{"compound": "hexagonal TaZn3", "space_group": "P-6m2, no. 187", "system": "in the unit cell of TaAu3", "method": "rMS-RPBEl", "electronic density of states near the Fermi level (within about 0.2 eV) [states/eV per atom]": 0.544, "mean magnitude of the group velocity on the Fermi surface [10⁵ m/s]": 5.079}